According to HSE06 ΔSCF on r2SCAN geometries, the vacancy–fluorine complex (Va_{Cd}–F_{Te}) in sphalerite-type cadmium telluride (charge +1, atom: Cd with 1 F at 2.20 Å and 3 Te at 2.80 to 2.92 Å, 2.2 Å from the defect) (remark: such values missed their lab check, which had only other elements) has a Cd 3d core-level shift (CLS) referenced to the ideal bulk crystal of 0.27 eV.